First-principles data

According to r2SCAN, intermetallic Zr₂Ti₂Co₂In₅ (space group P2/m) has a principal component of the electric field gradient at the zirconium site of 4.54 ×10²¹ V/m², a ηQ(Zr) of 0.96, a Zr quadrupolar coupling constant CQ (absolute value) of 19.3 MHz, a max. NQR freq. (Zr) of 5.14 MHz, a principal component of the electric field gradient at the titanium site of 2.99 ×10²¹ V/m² and a ηQ(Ti) of 0.67.